Within r2SCAN, Ag8Zn (#139) is found to have an avg. Bader vol. (Ag) of 17.4 Å³ and an avg. Bader vol. (Zn) of 13.6 Å³.
Ca5AuSi2 (#140) was studied in r2SCAN, where its avg. Bader vol. (Ca) equals 16.7 Å³, its avg. Bader vol. (Au) equals 58.1 Å³ and its avg. Bader vol. (Si) equals 38.2 Å³.
Within r2SCAN+U, MgMn6Nb4O18 (#143) is found to have an avg. Bader vol. (Mg) of 4.6 Å³, an avg. Bader vol. (Mn) of 9.4 Å³, an avg. Bader vol. (Nb) of 9.4 Å³ and an avg. Bader vol. (O) of 13.5 Å³.
Within r2SCAN, Sr5CrN5 (#12) is found to have an avg. Bader vol. (Sr) of 22.2 Å³, an avg. Bader vol. (Cr) of 7.6 Å³ and an avg. Bader vol. (N) of 19.7 Å³.
La14YSc (#123) was studied in r2SCAN, where its avg. Bader vol. (La) equals 36.6 Å³, its avg. Bader vol. (Y) equals 32.3 Å³ and its avg. Bader vol. (Sc) equals 29.7 Å³.
Hf4AlBi2 (#140) was studied in r2SCAN, where its avg. Bader vol. (Hf) equals 18.4 Å³, its avg. Bader vol. (Al) equals 18.8 Å³ and its avg. Bader vol. (Bi) equals 34.9 Å³.
Within r2SCAN+rVV10, FrBCl4 (#31) is found to have an avg. Bader vol. (Fr) of 43.7 Å³, an avg. Bader vol. (B) of 2.5 Å³ and an avg. Bader vol. (Cl) of 32.7 Å³.
Within r2SCAN, CaNiCuGe2 (I-4m2) is found to have an avg. Bader vol. (Ca) of 13.4 Å³, an avg. Bader vol. (Ni) of 15.1 Å³, an avg. Bader vol. (Cu) of 14.7 Å³ and an avg. Bader vol. (Ge) of 20.4 Å³.